Simulation summary

Within HSE06 hybrid DFT, the (212) surface of AuSnF6 (P-1) (ending in F over 2 F, from the bulk band edges) is found to have an ionization potential of 9.57 eV.
Within HSE06 hybrid DFT, a (011)-oriented surface of hübnerite (manganese tungsten oxide) (O-terminated, with Mn beneath, from the bulk band edges) is found to have an ionization potential of 6.03 eV.
Within HSE06 hybrid DFT, the (101) surface of LaYO3 (Ibca) (ending in YO2 over O, from the bulk band edges) is found to have an ionization potential of 5.38 eV.
A (011)-oriented surface of ZnB3O7H3 (P21/c) (terminated by H (out of ZnH), with half a plane of H, O, Zn (out of ZnH) and BO2H beneath, from the bulk band edges) was studied in HSE06 hybrid DFT, where its ionization potential equals 7.92 eV.